Simulation summary

- 1T-SnSSe, arsenic-on-selenium substitution, 11.1% As-doped: LDA net spin magnetisation per cell 0.921 μB, maximum spin magnetic moment on a single atom 0.119 μB
- CuSe in F-43m: PBE+D4 formation energy from the elements -0.07 eV per atom [experimental value: CuSe (α, P63/mmc): formation enthalpy -39.5 kJ/mol (298.15 K, direct synthesis calorimetry)]
- orthorhombic GaIn2Sb2As in Imm2: PBEsol V/N 30.3 Å³/atom
- 2H-WSe2 in P63/mmc, neutral W vacancy, 24-atom cell: PBE+D3(BJ) (remark: doubtful: the moment doesn't fit the electron count, so bands are partly filled on this k-mesh) net spin magnetisation per cell 0.750 μB, maximum spin magnetic moment on a single atom 0.086 μB
- NiNbO4 in P2/c, (001) surface, 5.0 Å film: HSE06 (remark: doubtful: this k-mesh is coarse for a metal) IP 8.18 eV
- orthorhombic BAlN2 in Pmn2_1, (100) facet, 9.9 Å slab: PBE0@PBE theoretical bandgap energy 4.78 eV
- trigonal FeAuTe2 in P-3m1, (10-10) facet, 3.6 Å slab: PW91 (remark: doubtful: it includes the strain energy of another functional's geometry) surface energy σ 0.58 J/m2
- trigonal Pt2SSeTe2 in P3m1, two-dimensional structure, 3L: PBE+D3(BJ) (remark: doubtful) work function φ 4.97 eV